{"compound": "fluorite CaF2(111)/rhombohedral NaLuS2(0001) interface", "method": "r2SCAN+rVV10", "work of separation W_sep [J m-2]": 0.472, "shortest distance across the interface [angstrom]": 2.41, "interface dipole potential [eV]": 1.15}
{"compound": "monoclinic MoO2(10-1)/monoclinic Hf2Te(100) interface", "method": "r2SCAN+rVV10", "work of separation W_sep [J m-2]": 2.35, "shortest distance across the interface [angstrom]": 2.02, "ΔΦ (MoO2 relative to Hf2Te) [eV]": 2.00}
{"compound": "cubic RuAl(110)/cubic Gd2O3(110) interface", "method": "r2SCAN+rVV10", "shortest distance across the interface [angstrom]": 1.84, "interface dipole potential [eV]": 2.32}
{"compound": "Im-3m Na(110) on P63/mmc Nd(0001)", "method": "r2SCAN+rVV10", "work of separation W_sep [J m-2]": 0.982, "shortest distance across the interface [angstrom]": 3.50, "ΔΦ (Na relative to Nd) [eV]": -0.402}
{"compound": "CdCl2/SnSe2 heterobilayer", "method": "HSE06 with r2SCAN's spin-orbit shift", "computed energy gap of SnSe2 [eV]": 1.45, "computed energy gap of CdCl2 [eV]": 5.39}
{"compound": "B2 HoRh(110)/orthorhombic ScSi(010) interface, lattice match 3", "method": "r2SCAN+rVV10", "work of separation W_sep [J m-2]": 2.09, "shortest distance across the interface [angstrom]": 2.40, "ΔΦ (HoRh relative to ScSi) [eV]": 1.09}
{"compound": "Ia-3 La2O3(110) on P-3m1 BaMg2Bi2(10-11)", "method": "r2SCAN+rVV10", "work of separation W_sep [J m-2]": 1.06, "shortest distance across the interface [angstrom]": 1.95, "interface dipole potential [eV]": -1.91}
{"compound": "Ca3Lu4O9(01-12)", "space_group": "R32", "method": "r2SCAN", "ionization potential (IP) [eV]": 4.66}
{"compound": "bcc Li(110)/tetragonal Nb5Si3(110) interface, lattice match 4", "method": "r2SCAN+rVV10", "work of separation W_sep [J m-2]": 2.37, "shortest distance across the interface [angstrom]": 2.52, "ΔΦ (Li relative to Nb5Si3) [eV]": -1.63}
{"compound": "Cu2HfIn", "space_group": "Fm-3m", "method": "r2SCAN", "ρ_calc [g/cm^3]": 10.91, "energy relative to competing phases [meV atom⁻¹]": -9, "cohesive energy [eV/atom]": 4.35, "DOS(EF) [per eV per atom]": 0.30}
{"compound": "Im-3m Na(110) on Fm-3m Co2MnGe(100), fit 4", "method": "r2SCAN+rVV10", "work of separation W_sep [J m-2]": 1.16, "shortest distance across the interface [angstrom]": 2.86, "ΔΦ (Na relative to Co2MnGe) [eV]": -1.32}
{"compound": "Li in contact with InAlAs2(110)", "method": "r2SCAN with HSE06 band edges", "remark": "this method failed a lab check: a barrier's change between two contacts on one III–V crystal; this method failed a lab check: a barrier's change between two nitrides or other such compounds on Si or Ge", "Ec − EF at the interface [eV]": -0.159, "EF − Ev at the interface [eV]": 1.52}
{"compound": "Fm-3m Ir2P(111) on R-3m NaHF2(01-12)", "method": "r2SCAN+rVV10 with HSE06 band edges", "remark": "this method failed a lab check: a barrier's change between two metals on one substrate", "Ec − EF at the interface [eV]": 3.91, "EF − Ev at the interface [eV]": 5.50}
{"compound": "orthorhombic Ba2ZnSb2(110)/rhombohedral YOF(01-12) interface", "method": "r2SCAN+rVV10", "work of separation W_sep [J m-2]": 0.407, "shortest distance across the interface [angstrom]": 2.55, "interface dipole potential [eV]": 0.0483}
{"compound": "hexagonal MoC(10-11)/orthorhombic Sb2S3(100) interface", "method": "r2SCAN+rVV10 with HSE06 band edges", "remark": "this method failed a lab check: a barrier's change between two metals on one substrate", "Ec − EF at the interface [eV]": 0.954, "EF − Ev at the interface [eV]": 0.831}
{"compound": "γ′-Cu3Al(001)/tetragonal AgLaOS(001) interface, lattice match 2", "method": "r2SCAN+rVV10", "shortest distance across the interface [angstrom]": 2.27, "interface dipole potential [eV]": -0.0239}
{"compound": "Al(110) contact to single-layer Bi2Se3", "method": "r2SCAN+rVV10", "remark": "the sheet didn't stay whole", "Wad (unrelaxed) [J m-2]": 1.63, "interfacial spacing [angstrom]": 2.19, "WF of the contact [eV]": 4.13, "VL shift on addition of the two-dimensional layer [eV]": 0.646}
{"compound": "Fm-3m Au(110) on Fd-3m ZnCr2O4(110), fit 2", "method": "r2SCAN+rVV10", "remark": "this method failed a lab check: work of separation", "work of separation W_sep [J m-2]": 1.05}
{"compound": "fcc Cu(111)/rhombohedral CaPtF6(12-32) interface", "method": "r2SCAN+rVV10 with HSE06 band edges", "remark": "this method failed a lab check: a barrier's change between two metals on one substrate", "Ec − EF at the interface [eV]": 1.46, "EF − Ev at the interface [eV]": 3.18}
{"compound": "GaSb0.375As0.625/GaSb0.25As0.75 interface (substrate: InP(001))", "method": "HSE06 + SOC", "CBM of GaSb0.25As0.75 relative to GaSb0.375As0.625 [eV]": -0.0894, "VBM of GaSb0.375As0.625 relative to GaSb0.25As0.75 [eV]": 0.0528, "computed energy gap of GaSb0.375As0.625 [eV]": 0.637, "computed energy gap of GaSb0.25As0.75 [eV]": 0.600}
{"compound": "cubic YZn(110)/cubic NbRuSb(110) interface", "method": "r2SCAN+rVV10 with HSE06 band edges", "remark": "this method failed a lab check: a barrier's change between two metals on one substrate", "Ec − EF at the interface [eV]": 0.330, "EF − Ev at the interface [eV]": 0.663}
{"compound": "Ag(111)–SrO-terminated SrTiO3(001) interface", "method": "r2SCAN+rVV10", "interfacial separation [angstrom]": 2.68}
{"compound": "Cl in Cu at 400 K", "method": "r2SCAN", "free energy of solute segregation to grain boundaries [eV]": -1.13, "most negative segregation energy [eV]": -1.34, "ΔV per solute atom [Å³]": 8.57}
{"compound": "P4/nmm HfSiS(001) on Fm-3m RbCl(100)", "method": "r2SCAN+rVV10", "shortest distance across the interface [angstrom]": 3.51, "interface dipole potential [eV]": 0.167}
{"compound": "fcc Ag(110)/trigonal BaMg2P2(10-11) interface, lattice match 3", "method": "r2SCAN+rVV10", "remark": "this method failed a lab check: work of separation", "work of separation W_sep [J m-2]": 1.27}
{"compound": "cubic CeO2(111) on a hexagonal MoS2(0001) substrate", "method": "r2SCAN+rVV10 with HSE06 band edges", "VBM of CeO2 relative to MoS2 [eV]": -1.80, "CBM of CeO2 relative to MoS2 [eV]": 0.229}
{"compound": "InP0.625As0.375/Al0.1875In0.8125P interface (substrate: InP(110))", "method": "HSE06 + SOC", "CBM of Al0.1875In0.8125P relative to InP0.625As0.375 [eV]": 0.310, "VBM of InP0.625As0.375 relative to Al0.1875In0.8125P [eV]": 0.328, "computed energy gap of InP0.625As0.375 [eV]": 0.977, "computed energy gap of Al0.1875In0.8125P [eV]": 1.61}
{"compound": "α-CdP2(010) on an orthorhombic Si2CN4(100) substrate", "method": "r2SCAN+rVV10 with HSE06 band edges", "VBM of CdP2 relative to Si2CN4 [eV]": 2.97, "CBM of CdP2 relative to Si2CN4 [eV]": -0.682}
{"compound": "P213 PtAl(100) on P63/mmc Co(10-10)", "method": "r2SCAN+rVV10", "work of separation W_sep [J m-2]": 3.13, "shortest distance across the interface [angstrom]": 2.36, "ΔΦ (PtAl relative to Co) [eV]": -0.237}
{"compound": "cubic GaP(110) on a cubic C(110) substrate, lattice match 2", "method": "r2SCAN+rVV10 with HSE06 band edges", "VBM of GaP relative to C [eV]": 0.172, "CBM of GaP relative to C [eV]": -2.92}
{"compound": "rhombohedral InF3(01-12)/trigonal CaZn2P2(10-11) interface", "method": "r2SCAN+rVV10", "work of separation W_sep [J m-2]": 0.837, "shortest distance across the interface [angstrom]": 2.03, "interface dipole potential [eV]": 2.05}
{"compound": "P42/mbc PdSe(001) on F-43m GaAs(110)", "method": "r2SCAN+rVV10", "work of separation W_sep [J m-2]": 0.783, "shortest distance across the interface [angstrom]": 2.39, "interface dipole potential [eV]": 0.600}